DFT results

formula; symmetry; system; theory; result
rhombohedral Bi2Te3; R-3m; As substituting for Te (3-fold site), 1 in 21; optB88-vdW; substitution energy 1.06 eV
Al5Sb3Te3; Pm; I substituting for Te (2-fold site), 1 in 9; HSE06; "computed largest spacing between adjacent energy levels near the Fermi level 1.719 eV; computed HOMO-LUMO energy gap ΔEHL 0.000 eV"